| compound | space group | functional | result |
|---|---|---|---|
| La1 O1 Sb1 | I4/mmm | r²SCAN | Fermi-level DOS including spin-orbit effects 0.20 per eV per atom |
| Ba2 Bi3 O2 Sr5 | I4/mmm | r2SCAN+rVV10 | Fermi-level DOS including spin-orbit effects 0.35 per eV per atom |
| As1 Te1 | I4/mmm | r2SCAN+rVV10 | Fermi-level DOS including spin-orbit effects 0.31 per eV per atom |
| Hf1 N4 Sc4 | I4/m | r²SCAN | Fermi-level DOS including spin-orbit effects 0.26 per eV per atom; cohesive energy with SOC 6.48 eV/atom |
| Pd6 Pt2 W1 | C2/m | r²SCAN | Fermi-level DOS including spin-orbit effects 0.68 per eV per atom |
| Ta1 Ti6 Zn5 | Immm | r²SCAN | Fermi-level DOS including spin-orbit effects 0.74 per eV per atom; cohesive energy with SOC 3.74 eV/atom |
| Ba1 Ca2 Pt2 | Cmc21 | r²SCAN | Fermi-level DOS including spin-orbit effects 0.31 per eV per atom |
| Bi1 In2 Mg4 | Cmcm | r²SCAN | Fermi-level DOS including spin-orbit effects 0.38 per eV per atom |